Calculated properties

With PET-OMat-S+D3(BJ) (machine-learned potential), we obtain for a two-dimensional structure of GaAlS₃ [Cmc2₁, No. 36] (2 layers) an energy of cleavage of 0.33 J/m^2.
With r2SCAN+D3(BJ), we obtain for a two-dimensional structure of ZrTi₃Se₈ [R-3m, No. 166] (1 layer) an energy of cleavage of 0.36 J/m^2.
Calculations on a two-dimensional structure of InGaS₃ [Cmc2₁, No. 36] (1 layer) with MACE-MPA-0+D3(BJ) (machine-learned potential) yield an energy of cleavage of 0.34 J/m^2.
Calculations on a two-dimensional structure of GeI₂ (germanium(II) iodide) [P6₃mc, No. 186] (4 layers) with r2SCAN+rVV10 yield an energy of cleavage of 0.23 J/m^2.
With r2SCAN+D3(BJ), we obtain for a sheet of Li2HOCl [P4mm] (5 layers) an energy of cleavage of 2.26 J/m^2.
With SevenNet-l3i5+D3(BJ) (machine-learned potential), we obtain for a two-dimensional structure of InTe (indium(II) telluride) [R-3m, No. 166] (2 layers) an energy of cleavage of 0.27 J/m^2.
Calculations on a two-dimensional structure of LuHCl [R-3m, No. 166] (2 layers) with vdW-DF-cx yield an energy of cleavage of 0.34 J/m^2.
Calculations on a two-dimensional structure of MgMoF₆ [C2/m, No. 12] (1 layer) with CHGNet 0.3.0+D3(BJ) (machine-learned potential) yield an energy of cleavage of 0.23 J/m^2.
Calculations on a two-dimensional structure of NiNb₂S₄Se₂ [C2/m, No. 12] (2 layers) with r2SCAN+D3(BJ) yield an energy of cleavage of 0.45 J/m^2.
Calculations on a two-dimensional structure of ZrSn₄S₁₀ [C2/m, No. 12] (1 layer) with r2SCAN+D3(BJ)-ATM yield an energy of cleavage of 0.23 J/m^2.
Calculations on a two-dimensional structure of InSbSTe₂ [Pm, No. 6] (2 layers) with rVV10 yield an energy of cleavage of 0.43 J/m^2.
Calculations on a two-dimensional structure of Zr₃Ti₂S₁₀ [C2/m, No. 12] (1 layer) with rVV10 yield an energy of cleavage of 0.39 J/m^2.